DFT results

We ran HSE06 on r2SCAN geometries on an O atom (bonded to 3 In and 1 Zn; 2.59 Å from the defect) at interstitial H (charge -1; as H on metal; nearest metals Zn at 1.7 Å, Zn at 1.9 Å, In at 2.2 Å, Zn at 2.7 Å and Ga at 3.5 Å) in amorphous In-Ga-Zn-O (In:Ga:Zn = 1:1:2) (remark: such values missed their lab check; a learned potential made the glass; usually not the lowest form at this charge) and found that its quadrupole coupling C_Q of ¹⁷O is -2.72 MHz.
When a single Al atom on free-standing graphene with a divacancy whose rim is decorated with one H on each of its 4 atoms is calculated with RPBE on r2SCAN+rVV10 geometries (remark: the same calculation in r2SCAN+rVV10 missed its lab check), the binding energy (at its deepest site, against the free atom, positive if bound) is 0.75 eV, the energy relative to the free atom (at the transition state for passing through) is 0.81 eV, the energy relative to an adatom on the pristine sheet (at its deepest site) is -0.10 eV and the energy relative to an adatom on the pristine sheet (at the transition state for passing through) is 1.46 eV.
When HCOOH adsorbed on Ru(10-15) precovered with 0.6 cymene per nm² (1.69 nm² cell, cymene: p-cymene) is calculated with rev-vdW-DF2 (remark: an adsorbed state may be short-lived; the search may have missed a lower arrangement of the layer), the shortest bond from adsorbate O to surface Ru is 2.03 Å, the shortest bond from adsorbate C to surface Ru is 2.14 Å, the longest O-C bond length within the adsorbate is 1.45 Å, the C-H bond length within the adsorbate is 1.10 Å and the O-H bond length within the adsorbate is 0.98 Å.
We ran HSE06 on r2SCAN geometries on an In atom (bonded to 6 O; 2.91 Å from the defect) at interstitial H (charge +1; as a hydroxyl; nearest metals In at 2.3 Å, Zn at 2.5 Å, In at 2.6 Å, In at 2.6 Å and In at 2.9 Å) in indium zinc oxide (amorphous, 1 In per 1 Zn) (remark: such values missed their lab check, which had only other elements; a learned potential made the glass) and found that its quadrupole coupling C_Q of ¹¹⁵In is 201 MHz.
We ran HSE06 on r2SCAN geometries on an O atom (bonded to 2 In and 1 Ga at 1.82 to 2.15 Å) in amorphous In-Ga-Zn-O (In:Ga:Zn = 3:1:2) (quenched structure 3, no defects) (remark: such values missed their lab check; a learned potential made the glass) and found that its quadrupole coupling C_Q of ¹⁷O is 4.63 MHz.
When the reaction Mo(CH3NCH2)* → Mo* + CH3NCH2* on Mo/N-terminated β-Mo2N(001) is calculated with RPBE//rev-vdW-DF2 (remark: the barrier may be too low, as DFT didn't follow the whole path), the activation barrier from the adsorbed reactant is 0.67 eV.
We ran ωB97M-V/SMD//B3LYP-D4 on aqueous acid attack by H<sub>3</sub>O⁺ on cluster-modeled TiO<sub>2</sub> (Ti(OH)<sub>3</sub>-OTi(OH)<sub>3</sub>) with hydrolytic Ti-O bond rupture (with 3 extra water molecules treated explicitly, 1 mol L⁻¹ etchant, via hydrolysis) (remark: this method missed its lab check; the change with temperature is unreliable; the metal has fewer neighbors than in many solids, so may react far more easily than its film; the metal may hold too few waters; ωB97M-V's barriers on metals are below measured ones; forms with a further bridge, which can be much lower, were left out) and found that its Gibbs energy barrier at 80 °C (largest rise from the reactants or any minimum reached first) is 53.3 kJ/mol, its log10 of the Eyring rate per bond in s⁻¹ (80 °C, 1 mol/L of etchant) is 5.0, its Gibbs energy barrier at 160 °C (largest rise from the reactants or any minimum reached first) is 72.4 kJ/mol and its log10 of the Eyring rate per bond in s⁻¹ (160 °C, 1 mol/L of etchant) is 4.2.
When the gas-phase dissociative ionization e⁻ + Ir(C4H6) → Ir + 1,3-C4H6⁺ + 2 e⁻ (ligand: butadiene) is calculated with PBE0-D3(BJ)//ωB97X-D3(BJ) (remark: not checked against measurements; includes a large, rough spin-orbit shift), the thermochemical threshold energy at 0 K is 10.94 eV.
When the band of the skeletal bend at N bonded to two C and Si (mixed with the motion of the slab's own bonds; the higher in wavenumber of 2 such; one mode per cell) at the reacting site after the step Hf(NEtMe)4 → Hf(NEtMe)3* + NEtMe* on clean p(2×2)-reconstructed Si(100) surface with asymmetric dimers (1.2 nm² surface cell) is calculated with r2SCAN+rVV10 (remark: the product may have lower forms; less sure, as it couples to atoms that were held), the harmonic wavenumber is 439 cm-1 and the harmonic wavenumber with D in place of H is 404 cm-1.
We ran HSE06 on r2SCAN geometries on an In atom (bonded to 6 O; 3.15 Å from the defect) at interstitial H (charge +1; as a hydroxyl; nearest metals Ga at 2.5 Å, In at 2.7 Å, In at 2.8 Å, Ga at 3.1 Å and In at 3.1 Å) in amorphous InGaZnO4 (remark: such values missed their lab check, which had only other elements; a learned potential made the glass) and found that its quadrupole coupling C_Q of ¹¹⁵In is 150 MHz.
When the reaction GeCl2(g) → GeCl2* (addition to dangling bonds; the Ge atom bridges the two sites) at the two atoms of one dimer (bare Ge and bare Ge) on clean Ge(001)-(2×1) surface (2.56 nm² supercell) is calculated with HSE06-D3(BJ)//r2SCAN+rVV10 (remark: not checked against measurements), the reaction energy (from the separated reactants to the product) is -1.44 eV.
We ran LC-ωPBE-D3(BJ)/SMD//B3LYP-D4 on Ge–Si bond oxidation in Ge(SiH<sub>3</sub>)<sub>3</sub>-SiH<sub>3</sub> (SiGe model cluster) by aqueous HO<sub>2</sub>⁻ (3 extra explicit H2O, [etchant] = 1 M, multistep oxidation pathway) (remark: this method missed its lab check; the vibrations don't confirm a saddle; a lower path may exist; ωB97M-V's barriers for Ge and SiGe are far above those from measured etch rates) and found that its Gibbs energy barrier at 25 °C (largest rise from the reactants or any minimum reached first) is 69.1 kJ/mol and its log10 of the Eyring rate per bond in s⁻¹ (25 °C, 1 mol/L of etchant) is 0.7.
When the gas-phase dissociation Si(OH)(OMe)3⁺ → Si(OH)(OMe)2 + OCH3⁺ (rearranged) is calculated with ωB97M-V//ωB97X-D3(BJ) (remark: not checked against measurements), the dissociation energy at 0 K is 2.83 eV.
We ran PBEsol ΔSCF on HSE06 geometries on a Si atom (bonded to 4 O at 1.60 to 1.64 Å; 2.4 Å into the amorphous SiO2 from the SiO2/HfO2 interface nearest the channel's lower face) in a stack of HfO2/nitrided SiO2 on Si(001) (remark: atoms' shifts narrowly missed their lab check; one small model of the interface; the frozen core made Si's shifts 12% too large in test molecules; includes this model's interface dipole) and found that its core-level Si 2p binding-energy shift (relative to the mean line inside the Si) is 3.15 eV, its initial-state part of the Si 2p shift (relative to the mean line inside the Si) is 1.08 eV and its final-state (screening) part of the Si 2p shift (relative to the mean line inside the Si) is 2.07 eV.
We ran ωB97M-V//ωB97X-D3(BJ) on gaseous Ge(OEt)4 (name: tetraethoxygermane) and found that its change in the cation's energy on relaxing from the neutral's geometry is -0.76 eV.
When the etch step HCl(g) → Cl (on 1 Ti) + H (on 1 Si and 1 Ti) (HCl breaking its H-Cl bond) on bare C54-TiSi2(001) (1.57 nm² supercell) is calculated with r2SCAN+rVV10 (remark: not checked against measurements; the surface is metastable, as it has a lower form), the adsorption energy before reaction (negative if bound) is -0.54 eV and the reaction energy (from the separated reactants to the product) is -2.04 eV.
We ran DFT (LDA) on RP Ba<sub>2</sub>HfO<sub>4</sub> ((001) epilayer with 0% biaxial strain, sp. gr. I4/mmm) (remark: not checked against measurements) and found that its calculated band gap is 3.3 eV.
We ran optB88-vdW//rev-vdW-DF2 on the formation of TaH* and H<sub>2</sub>* from TaH<sub>2</sub>* and H* on the nitrogen-terminated (10-11) facet of ε-TaN (remark: the same calculation in rev-vdW-DF2 missed its lab check; freeing the products takes more than this barrier; an earlier saddle may be higher; a reactant or product has no intact minimum) and found that its activation barrier from the separately adsorbed reactants is 1.53 eV.
When wurtzite AlN alloyed with Y at 8.33% of cation sites, where Y-containing and Y-free basal cation planes alternate (σ = 0, Al<sub>44</sub>Y<sub>4</sub>N<sub>48</sub> cell, lowest unconstrained +P → −P path found for 48 f.u.) is calculated with DFT (PBEsol) (remark: not checked against measurements), the switching barrier is 80.2 meV per formula unit.
When isolated Pd adatom on an unsupported 1T-PtSe<sub>2</sub> monolayer is calculated with hybrid DFT (HSE06) (remark: such sites, shapes and spins missed their lab check), the net spin moment (charge +1) is 1 μB, the distance from the Pd atom to its nearest neighbour, Se (charge +1) is 2.48 Å, the height of the Pd atom above the sheet's outer atomic plane (charge +1) is 1.63 Å, the Bader charge of the Pd atom (charge +1) is 0.29 e, the net spin moment (charge 0) is 0.0 μB and the distance from the Pd atom to its nearest neighbour, Se (charge 0) is 2.55 Å.
We ran harmonic transition-state theory on optB88-vdW//rev-vdW-DF2 on CHNH(ads) → CNH(ads) + H(ads) on Si-terminated IrSi(011) (axes b < a < c) (remark: the same calculation in rev-vdW-DF2 missed its lab check on barriers) and found that its log10 of the forward rate constant in s⁻¹ (200 °C) is 1.6, its log10 of the forward rate constant in s⁻¹ (300 °C) is 3.7, its log10 of the forward rate constant in s⁻¹ (400 °C) is 5.1 and its log10 of the backward rate constant in s⁻¹ (300 °C, per site at unit coverages) is 6.9.
When Se adsorbed on free-standing single-layer h-BN is calculated with rev-vdW-DF2 (remark: such values missed their lab check), the transition level above valence band (0/-1) is 2.99 eV and the transition level relative to the vacuum level (0/-1) is -2.98 eV.
We ran LAK on r2SCAN geometries on a Zn atom (bonded to 4 O at 1.93 to 2.03 Å) in amorphous In-Ga-Zn-O (In:Ga:Zn = 5:1:6) (quenched structure 1, no defects) (remark: such values missed their lab check; a learned potential made the glass) and found that its quadrupole coupling C_Q of ⁶⁷Zn is -14.1 MHz.
When the open step along [11-2] on the (111) surface of cobalt disilicide (C1 (fluorite) structure, non-reconstructed stepped (375) surface, whole Si-Co-Si sandwich outermost, one-layer steps between 9.4 Å terraces, energetically most favourable edge in PBEsol halfway between the chemical potential limits, edge coordination down to 5 at Si, surplus of 1 Si per step period over crystal and terraces) is calculated with DFT (PBEsol) (remark: such dipoles came out smaller than the few measured ones), the step dipole moment per period (positive if it lowers the work function) is 0.282 D.
When an isolated pair of neutral Re atoms (lowest electronic state found) is calculated with scalar-relativistic r2SCAN, the highest occupied orbital energy (0.45 Å apart) is -3.22 eV, the highest occupied orbital energy (0.5 Å apart) is -4.21 eV, the highest occupied orbital energy (0.6 Å apart) is -3.44 eV, the highest occupied orbital energy (0.7 Å apart) is -4.07 eV, the highest occupied orbital energy (0.8 Å apart) is -4.31 eV and the highest occupied orbital energy (0.9 Å apart) is -4.69 eV.
We ran r2SCAN+rVV10 on the β-Si<sub>3</sub>N<sub>4</sub>(0001) surface bearing 6.0 NH<sub>2</sub> and 6.0 NH per nm², with adsorbed XeF<sub>2</sub> (coverage 0.67 per nm², reacted: split into Xe (unbound), F (unbound) and F (on Si), 2 Xe-F bonds opened) and found that its net Bader charge on the adsorbate's original atoms is -1.72 e and its vacuum level shift on adsorption is 1.01 eV.
We ran ωB97X-D3(BJ) on gaseous InF3(NCMe)⁻ (doublet, in loosely held pieces, anion of: (acetonitrile)trifluoroindium) and found that its Hirshfeld charge on the In atom is 0.39 e, its Hirshfeld charge on each F atom is -0.43 e, its Hirshfeld spin population on the In atom is 0.79 and its Hirshfeld spin population on each F atom is 0.07.
We ran transition-state theory on ωB97M(2)//PBE0-D3(BJ) on the gas-phase reaction BiPh3 + NH3 → BiPh2(NH2) + C6H6 (remark: not checked against measurements; the barrier from the reactants' complex may be much higher) and found that its log10 of the rate per molecule in s⁻¹ under 100 Pa of the co-reactant (200 °C) is -15.9, its log10 of the rate per molecule in s⁻¹ under 100 Pa of the co-reactant (300 °C) is -12.7 and its log10 of the rate per molecule in s⁻¹ under 100 Pa of the co-reactant (400 °C) is -10.4.
We ran r2SCAN+rVV10 on the reaction 1/2 I2(g) → I(surface) on NiSi(010) (Pnma, b < a and b < c) with 10.6 I atoms per nm² adsorbed on the clean surface (1.13 nm² supercell) (remark: not checked against measurements; a rebuilt layer, which a real surface needn't reach; the starting surface has a lower form) and found that its mean reaction energy (from zero up to this coverage) is -1.14 eV and its mean reaction energy (from 7.1 per nm² up to this coverage) is -0.26 eV.
We ran PBEsol with a finer k-mesh on r2SCAN+rVV10 geometries on a wurtzite Al<sub>0.75</sub>Sc<sub>0.25</sub>N(0001) thin-film capacitor with its top and bottom W(110) electrodes shorted together (8 cation layers thick, ordered alloy with zigzag minority-cation chains, bcc W strained to match the film, abrupt interfaces, single domain) (remark: the same calculation in r2SCAN+rVV10 missed its lab check; the electrode is strained by up to 6.7%; includes any change in the interface's bonding) and found that its change in the electron barrier on polarization switching (pointing away from the electrode minus toward it) is -0.79 eV.
When a metal-ferroelectric-metal stack of (001)-oriented P4mm BaTiO<sub>3</sub> and Ag(001) electrodes at zero bias (17 cation planes thick, ending in BaO, fcc Ag strained to fit the film, abrupt single-domain model) is calculated with TASK on r2SCAN+rVV10 geometries (remark: the same calculation in r2SCAN+rVV10 missed its lab check; sensitive to the k-mesh; includes any change in the interface's bonding), the change in the electron barrier on polarization switching (pointing away from the electrode minus toward it) is 0.90 eV.
When the gas-phase reaction WF6 → WF5 + F is calculated with ωB97M(2)//PBE0-D3(BJ), the bond dissociation enthalpy at 298 K is 490.4 kJ/mol.